Calculated properties

r2SCAN on HSE06 geometries predicts that In on Ga's site next to Mg on Ga's site in wurtzite GaN (space group P63mc) (charge 0, spin 1/2, about C1 symmetry, nucleus: Ga with 4 N at 1.91 to 1.96 Å, 1.91 Å from the atom with the most spin, the highest in isotropic coupling's size of 3 such) (remark: may not be the lowest state of this charge; the cell is far too small for this state; sensitive to the k-mesh) has a quadrupole coupling eQVzz/h of ⁶⁹Ga of -11.4 MHz and a net spin on the atom (in its Voronoi cell) of -0.001 electrons.